{"compound": "Si (elemental silicon)", "system": "substitutional In impurity paired with a substitutional Au impurity, charge -1, spin 1/2, about Cs symmetry, nucleus: Si with 3 Si at 2.33 to 2.36 Å and 1 In at 2.54 Å, 4.57 Å from the atom with the most spin, mean of 2 alike", "method": "HSE", "net unpaired spin inside the atomic Voronoi polyhedron [electrons]": 0.027, "s-orbital spin population in the atom's PAW sphere [electrons]": 0.002, "p-projected spin magnetization within the atom's PAW sphere [electrons]": 0.011}
{"compound": "corundum (aluminum(III) oxide)", "system": "Al-site Cr, charge -2, spin 5/2, about C3 symmetry, nucleus: Al with 6 O at 1.80 to 2.10 Å, 2.87 Å from the atom with the most spin, mean of 3 alike", "method": "HSE", "net unpaired spin inside the atomic Voronoi polyhedron [electrons]": 0.007, "d-orbital spin population in the atom's PAW sphere [electrons]": 0.002}
{"compound": "ordered Hf₀.₅Zr₀.₅O₂", "space_group": "Pc, No. 7", "system": "Zr-site Y paired with Hf-site Al, polar orthorhombic phase, Hf and Zr in alternate (001) planes, charge -1, spin 1/2, about C1 symmetry, nucleus: Y with 7 O at 2.13 to 2.45 Å, part of the defect, 2.45 Å from the atom with the most spin", "method": "HSE", "remark": "this charge is never the stable one", "net unpaired spin inside the atomic Voronoi polyhedron [electrons]": -0.003, "d-orbital spin population in the atom's PAW sphere [electrons]": -0.004}
{"compound": "beta-carborundum", "system": "C-site B paired with Si-site Al, 3C polytype, charge -1, spin 1/2, about C3v symmetry, nucleus: C with 4 Si at 1.88 to 1.89 Å, 6.31 Å from the atom with the most spin, mean of 3 alike", "method": "r²SCAN on HSE06 geometries", "net unpaired spin inside the atomic Voronoi polyhedron [electrons]": 0.008}